First-principles data

At the PBEsol level, Sn2GeSi in Pmm2 (+1.5% biaxial strain in the (001) plane) shows a volume of 28 Å³ per atom.